fluorine-on-oxygen substitutional defect in InGaZnO$_{4}$ (amorphous, low density, 5.53 g/cm³), O site, original bond lengths 1.90 Å (Ga), 2.02 Å (Zn), 2.11 Å (In), 2.12 Å (Zn); HSE06 (relaxed in HSE06) (remark: a learned potential made the glass; not checked against measurements; one site in one model; the ion has left its site, so it's more like an interstitial near a neutral vacancy; includes a lasting rearrangement of the glass); (+1/-1) charge transition level below the CBM: -0.32 eV